* SiO<sub>2</sub>(101) (α-cristobalite, 4.9 single silanols/nm²), band of the Hf-O stretch of OH bonded to Hf and In (one mode per cell) at the reacting site after the step Hf-O-H* + InMe3 → Hf-O-InMe2* + CH4 (earlier: HfCl4 binds at O-H and loses Cl as HCl, then H2O replaces the grafted group's Cl with OH, releasing HCl (three times)), 1.6 nm² cell: PBEsol (remark: not checked against measurements; noisy force constants; the product may have lower forms; rough, from few k-points) infrared intensity per cell, sum of the two in-plane polarizations 76 km/mol